3C-carborundum in F-43m, (110) slab, H-terminated 7.7 Å slab / GGA-PBEsol / EA 3.18 eV
Al<sub>5</sub>GaSe<sub>6</sub>, 2D sheet / GGA-PBE (remark: doubtful) / EA 3.68 eV
BaAl2P2 in P63/mmc, (11-20) surface, 4.0 Å film / GGA-PBE / EA 2.24 eV
InAlPSb in R3m, (11-20) slab, 4.3 Å thick film / revTPSS / EA 3.61 eV